α-cristobalite SiO2(101) with 4.9 single silanols per nm², etch step (*NH)SiF2(CH3) + HCl(g) → *NH2 + SiClF2(CH3)(g) (HCl breaking the last Si-N back bond), 1.63 nm² cell; HSE06-D3(BJ)//r2SCAN+rVV10 with a CCSD(T) cluster correction (remark: r2SCAN+rVV10 missed its lab check on barriers; a higher saddle may lie on the way; the saddle covers only a later part of the step); activation barrier (from the adsorbed state): 0.52 eV; transition-state energy (relative to the separated reactants): 0.24 eV; overall barrier (largest rise from any state to a later one, desorption included): 0.52 eV